r2SCAN+rVV10//rev-vdW-DF2 run on Al(C2H5)2(dmap) adsorbed on Al-terminated NiAl(100), dmap: 1-dimethylamino-2-propoxide (remark: the same calculation in rev-vdW-DF2 missed its lab check on binding energies) finished: Gibbs free energy change on adsorption (harmonic) at 200 °C and 10 Pa = -0.98 eV, Gibbs free energy change on adsorption (harmonic) at 300 °C and 10 Pa = -0.67 eV, Gibbs free energy change on adsorption (harmonic) at 400 °C and 10 Pa = -0.36 eV
r2SCAN+rVV10//rev-vdW-DF2 run on Ni(CH2CHCH2)2 adsorbed on Al-terminated Ni2Al3(10-11) (remark: the same calculation in rev-vdW-DF2 missed its lab check on binding energies; some starts fell apart, so it may be short-lived) finished: Gibbs free energy change on adsorption (harmonic) at 200 °C and 10 Pa = -2.18 eV, Gibbs free energy change on adsorption (harmonic) at 300 °C and 10 Pa = -1.91 eV, Gibbs free energy change on adsorption (harmonic) at 400 °C and 10 Pa = -1.66 eV
optB88-vdW//rev-vdW-DF2 run on Al(CH3)2Br on Al-terminated D0₂₃-ZrAl3(110) (remark: the same calculation in rev-vdW-DF2 missed its lab check on binding energies; some starts fell apart, so it may be short-lived) finished: Gibbs free energy change on adsorption (harmonic) at 200 °C and 10 Pa = -0.10 eV, Gibbs free energy change on adsorption (harmonic) at 300 °C and 10 Pa = 0.17 eV, Gibbs free energy change on adsorption (harmonic) at 400 °C and 10 Pa = 0.45 eV
RPBE//rev-vdW-DF2 run on PF3 adsorbed on Mo/Si-terminated tetragonal MoSi2(110) (remark: the same calculation in rev-vdW-DF2 missed its lab check on binding energies) finished: Gibbs free energy change on adsorption (harmonic) at 200 °C and 10 Pa = 0.11 eV, Gibbs free energy change on adsorption (harmonic) at 300 °C and 10 Pa = 0.36 eV, Gibbs free energy change on adsorption (harmonic) at 400 °C and 10 Pa = 0.60 eV
RPBE//rev-vdW-DF2 run on AlCl2I on the (101) face of Al/Cu-terminated θ-CuAl2 (remark: the same calculation in rev-vdW-DF2 missed its lab check on binding energies) finished: Gibbs free energy change on adsorption (harmonic) at 200 °C and 10 Pa = 0.47 eV, Gibbs free energy change on adsorption (harmonic) at 300 °C and 10 Pa = 0.72 eV, Gibbs free energy change on adsorption (harmonic) at 400 °C and 10 Pa = 0.98 eV
r2SCAN+rVV10//rev-vdW-DF2 run on BCl3 on Rh(100) (remark: the same calculation in rev-vdW-DF2 missed its lab check on binding energies) finished: Gibbs free energy change on adsorption (harmonic) at 200 °C and 10 Pa = -0.79 eV, Gibbs free energy change on adsorption (harmonic) at 300 °C and 10 Pa = -0.54 eV, Gibbs free energy change on adsorption (harmonic) at 400 °C and 10 Pa = -0.30 eV
r2SCAN+rVV10//rev-vdW-DF2 run on CH3CH(CH3)NCHCH3–NiSi(010) adsorption system (nickel/silicon surface termination, Miller indices in the b < a < c setting) (remark: the same calculation in rev-vdW-DF2 missed its lab check on binding energies) finished: Gibbs free energy change on adsorption (harmonic) at 200 °C and 10 Pa = -1.08 eV, Gibbs free energy change on adsorption (harmonic) at 300 °C and 10 Pa = -0.78 eV, Gibbs free energy change on adsorption (harmonic) at 400 °C and 10 Pa = -0.48 eV
optB88-vdW//rev-vdW-DF2 run on CH3CHCH2 on the (001) face of Al/Cu-terminated η2-CuAl in the b < c < a setting (remark: the same calculation in rev-vdW-DF2 missed its lab check on binding energies) finished: Gibbs free energy change on adsorption (harmonic) at 200 °C and 10 Pa = -0.08 eV, Gibbs free energy change on adsorption (harmonic) at 300 °C and 10 Pa = 0.19 eV, Gibbs free energy change on adsorption (harmonic) at 400 °C and 10 Pa = 0.46 eV
r2SCAN+rVV10//rev-vdW-DF2 run on C2H2/ZrSi2(021) (c < a < b setting, Si-terminated) (remark: the same calculation in rev-vdW-DF2 missed its lab check on binding energies) finished: Gibbs free energy change on adsorption (harmonic) at 200 °C and 10 Pa = -1.47 eV, Gibbs free energy change on adsorption (harmonic) at 300 °C and 10 Pa = -1.21 eV, Gibbs free energy change on adsorption (harmonic) at 400 °C and 10 Pa = -0.95 eV
optB88-vdW//rev-vdW-DF2 run on PtF4 on Pt(111) (remark: the same calculation in rev-vdW-DF2 missed its lab check on binding energies) finished: Gibbs free energy change on adsorption (harmonic) at 200 °C and 10 Pa = -1.57 eV, Gibbs free energy change on adsorption (harmonic) at 300 °C and 10 Pa = -1.31 eV, Gibbs free energy change on adsorption (harmonic) at 400 °C and 10 Pa = -1.05 eV